DFT results

Within r²SCAN+rVV10, CaYAgSe3 [P21/m] is found to have a root-mean-square displacement of yttrium atoms along a at 298 K of 0.093 angstrom, a root mean square displacement (RMSD) of Y along the crystallographic b axis at 298 K of 0.082 angstrom, a √⟨u_c²⟩ of Y at 298 K of 0.099 angstrom, a root-mean-square displacement of selenium atoms along a at 298 K of 0.102 angstrom, a root mean square displacement (RMSD) of Se along the crystallographic b axis at 298 K of 0.095 angstrom and a √⟨u_c²⟩ of Se at 298 K of 0.100 angstrom.